niobium dioxide (NbO2) (No. 88) by RPBE//rev-vdW-DF2 (remark: not checked against measurements) -> E_f -2.4 eV atom⁻¹ [experiment: NbO2 (I): formation enthalpy -794.96 kJ/mol (single crystal, 298.15 K, oxygen bomb calorimetry)]
rock-salt tantalum monocarbide (No. 225) by rev-vdW-DF2 (remark: not checked against measurements) -> E_f -0.7 eV atom⁻¹ [experiment: formation enthalpy -143.6 kJ/mol (298 K)]